Simulation summary

crystal, symmetry, case, functional, remark, formation energy for E_F in the middle of the band gap [eV], "energetically most favorable charge state, Fermi level halfway between VBM and CBM [e]"
polar orthorhombic ZrO₂, -, "Pt(Zr) center, atoms exchanged with reservoirs of the pure elements", rev-vdW-DF2 with HSE06 band edges, not checked against measurements, 10.12, 0.00
ferroelectric LiNbO₃, R3c, "Cl(O) center, atoms exchanged with reservoirs of the pure elements", r²SCAN with HSE06 band edges, not converged with the cell's size; not checked against measurements, 1.78, 1